RhSi [Pnma]
functional: r2SCAN meta-GGA
remark: not checked against measurements
bulk ballistic conductance per unit area along [001] at 300 K: 0.239 ×10¹⁵ S/m²

Cu [Fm-3m, cubic]
functional: RPBE on rescaled r²SCAN geometries
remark: not checked against measurements
bulk ballistic conductance per unit area along [110] at 300 K: 1.12 ×10¹⁵ S/m²

TaSi2 [P6222]
functional: RPBE on rescaled r²SCAN geometries
remark: not checked against measurements
bulk ballistic conductance per unit area along [2-1-10] at 300 K: 0.370 ×10¹⁵ S/m²

RuSi [Pm-3m, cubic]
functional: RPBE on rescaled r²SCAN geometries
remark: not checked against measurements
bulk ballistic conductance per unit area along [100] at 300 K: 0.444 ×10¹⁵ S/m²

TiSi₂ [Fddd, orthorhombic], with a the shortest axis and c the longest
functional: r2SCAN meta-GGA
remark: not checked against measurements
bulk ballistic conductance per unit area along [010] at 300 K: 0.594 ×10¹⁵ S/m²

MoP [P-6m2, hexagonal]
functional: r2SCAN meta-GGA
remark: not checked against measurements
bulk ballistic conductance per unit area along [10-10] at 300 K: 0.593 ×10¹⁵ S/m²

IrAl [Pm-3m]
functional: RPBE on rescaled r²SCAN geometries
remark: not checked against measurements
bulk ballistic conductance per unit area along [1-21] at 300 K: 0.326 ×10¹⁵ S/m²

Rh [Fm-3m]
functional: RPBE on rescaled r²SCAN geometries
remark: not checked against measurements
bulk ballistic conductance per unit area along [10-1] at 300 K: 2.26 ×10¹⁵ S/m²

WC [P-6m2, hexagonal]
functional: RPBE on rescaled r²SCAN geometries
remark: not checked against measurements
bulk ballistic conductance per unit area along [1-100] at 300 K: 0.275 ×10¹⁵ S/m²

Ta [Im-3m, cubic]
functional: PBEsol + non-self-consistent spin-orbit coupling on rescaled r²SCAN geometries
remark: not checked against measurements
bulk ballistic conductance per unit area along [10-1] at 300 K: 1.80 ×10¹⁵ S/m²

TaP [I4₁md, tetragonal]
functional: PBEsol + non-self-consistent spin-orbit coupling on rescaled r²SCAN geometries
remark: not checked against measurements
bulk ballistic conductance per unit area along [11-1] at 300 K: 0.0236 ×10¹⁵ S/m²

ZrN [Fm-3m, cubic]
functional: PBEsol on rescaled r²SCAN geometries
remark: not checked against measurements
bulk ballistic conductance per unit area along [110] at 300 K: 1.14 ×10¹⁵ S/m²

CoSi₂ [Fm-3m, cubic]
functional: PBEsol on rescaled r²SCAN geometries
remark: not checked against measurements
bulk ballistic conductance per unit area along [100] at 300 K: 0.806 ×10¹⁵ S/m²

Nb [Im-3m, cubic]
functional: PBEsol on rescaled r²SCAN geometries
remark: not checked against measurements
bulk ballistic conductance per unit area along [111] at 300 K: 1.92 ×10¹⁵ S/m²

NbSi₂ [P6₂22, hexagonal]
functional: r2SCAN meta-GGA
remark: not checked against measurements
bulk ballistic conductance per unit area along [1-210] at 300 K: 0.358 ×10¹⁵ S/m²

TaN [P-6m2, hexagonal]
functional: PBEsol on rescaled r²SCAN geometries
remark: not checked against measurements
bulk ballistic conductance per unit area along [11-20] at 300 K: 0.0464 ×10¹⁵ S/m²

IrSi [Pnma, orthorhombic]
functional: PBEsol + non-self-consistent spin-orbit coupling on rescaled r²SCAN geometries
remark: not checked against measurements
bulk ballistic conductance per unit area along [010] at 300 K: 0.680 ×10¹⁵ S/m²

Al3Ti [I4/mmm], D022 structure
functional: PBEsol on rescaled r²SCAN geometries
remark: not checked against measurements
bulk ballistic conductance per unit area along [010] at 300 K: 0.550 ×10¹⁵ S/m²

CoAl [Pm-3m, cubic]
functional: DFT (PBEsol)
remark: not checked against measurements
bulk ballistic conductance per unit area along [011] at 300 K: 0.436 ×10¹⁵ S/m²

NbAs [I41md]
functional: r2SCAN meta-GGA
remark: not checked against measurements
bulk ballistic conductance per unit area along [001] at 300 K: 0.0208 ×10¹⁵ S/m²

Al₃Sc [Pm-3m, cubic]
functional: PBEsol on rescaled r²SCAN geometries
remark: not checked against measurements
bulk ballistic conductance per unit area along [111] at 300 K: 0.550 ×10¹⁵ S/m²

RhAl [Pm-3m, cubic]
functional: RPBE on rescaled r²SCAN geometries
remark: not checked against measurements
bulk ballistic conductance per unit area along [011] at 300 K: 0.420 ×10¹⁵ S/m²

CuAl₂ [I4/mcm, tetragonal]
functional: RPBE on rescaled r²SCAN geometries
remark: not checked against measurements
bulk ballistic conductance per unit area along [010] at 300 K: 0.943 ×10¹⁵ S/m²

Mo₃Al [Pm-3n, cubic]
functional: r2SCAN meta-GGA
remark: not checked against measurements
bulk ballistic conductance per unit area along [001] at 300 K: 0.575 ×10¹⁵ S/m²

TaAs [I4₁md, tetragonal]
functional: PBEsol on rescaled r²SCAN geometries
remark: not checked against measurements
bulk ballistic conductance per unit area along [001] at 300 K: 0.0191 ×10¹⁵ S/m²

Co [Fm-3m]
functional: DFT (PBEsol)
remark: not checked against measurements
bulk ballistic conductance per unit area along [1-21] at 300 K: 1.68 ×10¹⁵ S/m²

NiAl [Pm-3m, cubic]
functional: RPBE on rescaled r²SCAN geometries
remark: not checked against measurements
bulk ballistic conductance per unit area along [110] at 300 K: 0.997 ×10¹⁵ S/m²

NbP [I4₁md, tetragonal]
functional: RPBE on rescaled r²SCAN geometries
remark: not checked against measurements
bulk ballistic conductance per unit area along [001] at 300 K: 0.0263 ×10¹⁵ S/m²

W [Im-3m, cubic]
functional: r2SCAN meta-GGA
remark: not checked against measurements
bulk ballistic conductance per unit area along [10-1] at 300 K: 0.791 ×10¹⁵ S/m²

CoSi [P2₁3, cubic]
functional: r2SCAN meta-GGA
remark: not checked against measurements
bulk ballistic conductance per unit area along [1-10] at 300 K: 0.0659 ×10¹⁵ S/m²

NiSi [Pnma, orthorhombic]
functional: PBEsol on rescaled r²SCAN geometries
remark: not checked against measurements
bulk ballistic conductance per unit area along [010] at 300 K: 0.577 ×10¹⁵ S/m²

PtAl [P213]
functional: RPBE on rescaled r²SCAN geometries
remark: not checked against measurements
bulk ballistic conductance per unit area along [010] at 300 K: 0.232 ×10¹⁵ S/m²